Simulation summary

Zr3Au2 (I4/mmm)
functional: DFT (LDA)
density of states within about 0.2 eV of the Fermi energy: 1.027 states/eV per atom

Y₃RuPb₃Ge₂ (P-62m, No. 189)
functional: DFT-PBEsol
density of states within about 0.2 eV of the Fermi energy: 0.495 states/eV per atom
elastic stiffness c11: 90.19 GPa
elastic stiffness c12: 97.71 GPa
elastic stiffness c13: 50.58 GPa
elastic stiffness c33: 133.5 GPa
elastic stiffness c44: 28.14 GPa

MnV2B4 (Immm)
functional: DFT-PBEsol
density of states within about 0.2 eV of the Fermi energy: 0.400 states/eV per atom
spin polarization near the Fermi level: 1.28 %
largest local spin magnetic moment μ_spin: 1.498 μB
E_MAE (easy axis > 0): 0.009 meV/atom
MCA energy density (+ easy axis, − easy plane): 0.183 MJ/m³
orbital magnetic moment of the most magnetic element: -0.014 μB

Lu₃AlO (Pm-3m, No. 221)
functional: DFT-PBEsol
density of states within about 0.2 eV of the Fermi energy: 0.600 states/eV per atom
GH: 57.10 GPa
Young's modulus (Voigt–Reuss–Hill average): 143.6 GPa
elastic stiffness c11: 182.7 GPa
elastic stiffness c12: 56.64 GPa
elastic stiffness c44: 53.45 GPa

ordered LaCuAl₀.₅Ga₂.₅ (Amm2, No. 38), uniaxial strain ε = +2.4% along [001]
functional: DFT-r2SCAN
density of states within about 0.2 eV of the Fermi energy: 0.313 states/eV per atom
strain energy per atom: 3.129 meV/atom
uniaxial stress (+ tensile, − compressive): 2.027 GPa

ZrS (P4/nmm), +1.5% biaxial strain in the (110) plane
functional: DFT-HSE06
density of states within about 0.2 eV of the Fermi energy: 0.494 states/eV per atom

Cu3CS4 (I-42m), -1% uniaxial strain along [001]
functional: r²SCAN+D3(BJ)-ATM
remark: doubtful: the average over energy may be far from the value at the Fermi level itself, and can even change the other way
density of states within about 0.2 eV of the Fermi energy: 0.620 states/eV per atom

GeSb₂S₄ (R-3m, No. 166)
functional: DFT (LDA)
density of states within about 0.2 eV of the Fermi energy: 0.374 states/eV per atom

SmCoSn (P4/nmm, No. 129)
functional: PBEsol+SOC
density of states within about 0.2 eV of the Fermi energy: 3.880 states/eV per atom
largest local spin magnetic moment μ_spin: 5.401 μB
largest magnitude of the atomic orbital moment μL: 2.124 μB

Pt₃GeS₄ (Pmm2, No. 25), keeping the Ni₃GeS₄ lattice
functional: DFT-HSE06
density of states within about 0.2 eV of the Fermi energy: 0.320 states/eV per atom

NiAs-type titanium monotelluride (P6₃/mmc, No. 194), P = 3 GPa
functional: DFT (LDA)
density of states within about 0.2 eV of the Fermi energy: 0.689 states/eV per atom
average vF: 2.088 10⁵ m/s

Hf₃C₂ (P4/mbm, No. 127), keeping the Hf₃B₂ lattice
functional: DFT-HSE06
density of states within about 0.2 eV of the Fermi energy: 0.566 states/eV per atom

CuAg3Au3In3 (P3m1), on the lattice of CuNi3Au3In3
functional: DFT-r2SCAN
density of states within about 0.2 eV of the Fermi energy: 0.301 states/eV per atom

B1 yttrium monosulfide
functional: DFT (LDA)
density of states within about 0.2 eV of the Fermi energy: 0.412 states/eV per atom
average vF: 9.643 10⁵ m/s

TaCo (Pm-3m)
functional: DFT-r2SCAN
remark: not the ground state
density of states within about 0.2 eV of the Fermi energy: 0.307 states/eV per atom
average vF: 4.678 10⁵ m/s
spin polarization near the Fermi level: 37.88 %
largest local spin magnetic moment μ_spin: 1.681 μB

Y₂Pt₃PdAl₂ (P3m1, No. 156), -1.5% uniaxial deformation along [0001], cell otherwise fixed
functional: vdW-DF2
density of states within about 0.2 eV of the Fermi energy: 0.515 states/eV per atom
strain energy per atom: 1.954 meV/atom
uniaxial stress (+ tensile, − compressive): -2.105 GPa

γ-TiAl (P4/mmm), +0.5% uniaxial strain along [001]
functional: DFT-HSE06
density of states within about 0.2 eV of the Fermi energy: 0.552 states/eV per atom
average vF: 5.433 10⁵ m/s
strain energy per atom: 0.247 meV/atom
uniaxial stress (+ tensile, − compressive): 0.934 GPa

Hf2SnO (Fdd2)
functional: DFT-r2SCAN
density of states within about 0.2 eV of the Fermi energy: 0.236 states/eV per atom

Mg₂Co₃Ga (R-3m, No. 166)
functional: DFT (LDA)
density of states within about 0.2 eV of the Fermi energy: 1.052 states/eV per atom
spin polarization near the Fermi level: -56.59 %
largest local spin magnetic moment μ_spin: 1.167 μB

NaCl-type mercury telluride, P = 3 GPa
functional: SCAN
density of states within about 0.2 eV of the Fermi energy: 0.536 states/eV per atom
average vF: 9.186 10⁵ m/s

Hf₄Ru₃Co (Pmmm, No. 47)
functional: DFT-PBEsol
density of states within about 0.2 eV of the Fermi energy: 0.533 states/eV per atom
spin polarization near the Fermi level: 23.90 %
largest local spin magnetic moment μ_spin: 0.579 μB
E_MAE (easy axis > 0): 0.002 meV/atom
MCA energy density (+ easy axis, − easy plane): 0.017 MJ/m³
orbital magnetic moment of the most magnetic element: 0.040 μB

W₃Pb (Pm-3n, No. 223)
functional: N12
density of states within about 0.2 eV of the Fermi energy: 0.591 states/eV per atom
GH: 100.7 GPa
Young's modulus (Voigt–Reuss–Hill average): 265.3 GPa
elastic stiffness c11: 415.5 GPa
elastic stiffness c12: 155.8 GPa
elastic stiffness c44: 84.85 GPa

RuCo4Ga3 (P4/mmm)
functional: DFT-PBEsol
density of states within about 0.2 eV of the Fermi energy: 0.819 states/eV per atom
spin polarization near the Fermi level: -1.07 %
largest local spin magnetic moment μ_spin: 0.472 μB

LaY₃Co₂In₂ (Cm, No. 8), +2% biaxial strain parallel to (001)
functional: DFT-PBEsol
density of states within about 0.2 eV of the Fermi energy: 0.708 states/eV per atom
strain energy per atom: 5.519 meV/atom
mean biaxial stress (tension positive): 1.937 GPa

ZrZn₂Ga (P6₃/mmc, No. 194)
functional: DFT-PBEsol
density of states within about 0.2 eV of the Fermi energy: 0.610 states/eV per atom

MgTaCo2 (Fm-3m)
functional: DFT (LDA)
density of states within about 0.2 eV of the Fermi energy: 0.946 states/eV per atom
average vF: 2.709 10⁵ m/s
largest local spin magnetic moment μ_spin: 0.001 μB

RuCo₂Pt₅Ni₂ (P2/m, No. 10)
functional: DFT-PBEsol
density of states within about 0.2 eV of the Fermi energy: 1.246 states/eV per atom
spin polarization near the Fermi level: -37.84 %
GH: 123.1 GPa
Young's modulus (Voigt–Reuss–Hill average): 319.2 GPa
largest local spin magnetic moment μ_spin: 1.862 μB
Poisson's ratio (Hill): 0.297

Cu₇Si₂ (P-3m1, No. 164)
functional: DFT-r2SCAN
density of states within about 0.2 eV of the Fermi energy: 0.231 states/eV per atom

NbMoRuCo₃ (R3m, No. 160)
functional: MGGAC
density of states within about 0.2 eV of the Fermi energy: 0.891 states/eV per atom
spin polarization near the Fermi level: -16.25 %
largest local spin magnetic moment μ_spin: 1.757 μB

AuSn (Pm-3m, No. 221)
functional: WC
density of states within about 0.2 eV of the Fermi energy: 0.417 states/eV per atom
relative energy vs. the P4/mmm polymorph: -2.88 meV/atom

PdSi₂ (I4/mmm, No. 139)
functional: DFT-HSE06
density of states within about 0.2 eV of the Fermi energy: 0.332 states/eV per atom
average vF: 9.417 10⁵ m/s

Ti₃HfCN₃ (P4/mmm, No. 123)
functional: DFT-r2SCAN
density of states within about 0.2 eV of the Fermi energy: 0.378 states/eV per atom